Formula, Symmetry, Case, experiment, Method, Remark, Result
Cd2Ge2P3Sb, No. 5, -, -, LDA, -, V/N 23.5 Å³/atom
NaInS2, No. 5, -, -, PET-MAD-S 1.6 (machine-learned potential), -, K0 36 GPa
ordered Rb0.5K1.5Se, No. 115, -, -, PBEsol, -, hole effective mass (harmonic mean over directions) 2.571 m_e; Voigt–Reuss–Hill shear modulus 8.05 GPa; E_Hill 20.83 GPa; elastic constant C11 27.41 GPa; elastic constant C12 12.79 GPa
GeNH6F, No. 160, -, -, rVV10, -, V/N 10.5 Å³/atom
ScHf4Ti, No. 38, -, -, r2SCAN+SOC, -, density of states within about 0.4 eV of the Fermi energy 0.835 states/eV per atom; ΔH_mix relative to ScTi5 (P-62m) and ScHf5 (P-62m) 15.07 meV per atom
Ga3Al2N3As2, R3m, -, -, PBEsol, without LO-TO splitting, highest-frequency Γ mode without LO–TO splitting 681 1/cm
wurtzite gallium nitride, No. 186, "+3% biaxial strain in the (11-20) plane, other dimensions held", "unstrained GaN (P63mc): electronic permittivity 5.3; unstrained GaN (wurtzite, P63mc): refractive index 2.35 (at 1000 nm)", r2SCAN, -, lowest zone-centre optic mode frequency (negative when imaginary) 142.3 1/cm; average electronic part of the relative permittivity 5.750; directionally averaged long-wavelength refractive index 2.398
RbK4CuO2S, P4/mmm, -, -, MACE-MPA-0 (machine-learned potential), -, K0 22 GPa
Hg3SbAs2P3, No. 157, -, -, r2SCAN+D3(BJ), -, V/N 26.4 Å³/atom
ordered CdSe0.25Te0.75, No. 6, -1.5% biaxial strain in the (001) plane, -, r2SCAN, without LO-TO splitting, highest-frequency Γ mode without LO–TO splitting 177 1/cm
Hg2Pb5S4Se3, R3m, -, -, BEEF-vdW, -, hole effective mass (harmonic mean over directions) 0.511 m_e
SrPb2Te3, No. 71, -, -, HSE06, -, V/N 35.7 Å³/atom